crystal & symmetry & theory & bulk modulus K [GPa] & expt. \\
\hline
Lu2Te3 & Fddd & r2SCAN+rVV10 & 39 & - \\
Al$_2$CaP$_2$ & P6$_3$/mmc & r²SCAN & 73 & - \\
Ti$_5$Si$_3$B & P6$_3$/mcm & r²SCAN & 160 & - \\
CoCr$_3$P$_4$O$_{16}$ & Pm & r2SCAN+U & 84 & - \\
ScAgBaS$_3$ & Pnma & r²SCAN & 57 & - \\
hafnium trisulfide & P2$_1$/m & r2SCAN+rVV10 & 45 & - \\
V$_6$Ge$_2$P & P$\bar{6}$2m & r²SCAN & 123 & - \\
CdCu$_2$SiSe$_2$S$_2$ & C2 & r²SCAN & 74 & - \\
Al$_2$SiTe & I$\bar{4}$2d & r2SCAN+rVV10 & 60 & - \\
CuRb$_2$Cl$_3$ & Pnma & r2SCAN+rVV10 & 24 & - \\
IrNb$_5$Ta$_6$ & Immm & r²SCAN & 206 & - \\
Ce$_2$(C$_3$H$_2$O$_6$)$_3$·6H$_2$O & R32 & r2SCAN+rVV10 & 39 & - \\
SbSe & Imm2 & r2SCAN+rVV10 & 27 & - \\
Co$_{12}$LaB$_6$ & R$\bar{3}$m & r²SCAN & 209 & - \\
Pt$_8$Pd$_2$Mn & C2/m & r²SCAN & 237 & - \\
NiAs-type aluminum phosphide & P6$_3$/mmc & r²SCAN & 114 & AlP (F-43m): bulk modulus 95 GPa \\
ZnPd$_3$Y$_4$ & Pmm2 & r²SCAN & 81 & - \\
Ta8Nb2Pd & C2/m & r²SCAN & 201 & - \\
Nb$_3$AgO$_8$ & Ibam & r²SCAN & 195 & - \\
calcium metasilicate & P2$_1$/m & r²SCAN & 96 & CaSiO3 (perovskite, Pm-3m): bulk modulus 246 GPa (from high-pressure compression data, K0' = 4, not quenchable) \\
Mn5P4 & I4/m & r²SCAN & 44 & - \\
CuPtPdHf & I$\bar{4}$m2 & r²SCAN & 198 & - \\
GaRu$_3$Sc$_3$Ge$_2$ & P$\bar{6}$2m & r²SCAN & 158 & - \\
tetragonal Ga8MnY2 & #123 & r²SCAN & 74 & - \\